DFT results

With r2SCAN+rVV10, we obtain for amorphous 59Ta2O5·41Nb2O5 (remark: a learned potential made the glass) an isochoric specific heat capacity from harmonic phonons at 100 K of 0.151 J g⁻¹ K⁻¹, an isochoric specific heat capacity from harmonic phonons at 150 K of 0.223 J g⁻¹ K⁻¹, an isochoric specific heat capacity from harmonic phonons at 200 K of 0.277 J g⁻¹ K⁻¹, an isochoric specific heat capacity from harmonic phonons at 250 K of 0.318 J g⁻¹ K⁻¹, an isochoric specific heat capacity from harmonic phonons at 300 K of 0.349 J g⁻¹ K⁻¹ and an isochoric specific heat capacity from harmonic phonons at 400 K of 0.391 J g⁻¹ K⁻¹.